Simulation summary

formula, space group, case, functional, remark, quadrupole coupling eQVzz/h of ⁴⁷Ti [MHz]
tetragonal SrTiO3, I4/mcm, "Co on Ti's site, charge -2, spin 3/2, about Ci symmetry, nucleus: Ti with 6 O at 1.82 to 2.05 Å, 3.85 Å from the atom with the most spin, mean of 2 alike", DD-PBE0 on HSE06 geometries, not checked against measurements; some of the distortion may be the host's own, -18.0
anatase TiO2, "I41/amd, tetragonal", "Cr substituting for Ti, charge 0, spin 1, about C2v symmetry, nucleus: Ti with 6 O at 1.86 to 2.04 Å, 3.02 Å from the atom with the most spin, mean of 2 alike", PBEsol on HSE06 geometries, not checked against measurements, 10.3
ferroelectric orthorhombic HfO2, -, "Ti-F pair (Ti_Hf–F_O), charge -1, spin 1, on the O site with 3 Hf at a mean 2.10 Å, about C1 symmetry, nucleus: Ti with 6 O at 2.16 to 2.39 Å and 1 F at 2.20 Å, part of the defect and with the most spin", DD-PBE0 on HSE06 geometries, not checked against measurements; the electron may be partly the host's own, -24.5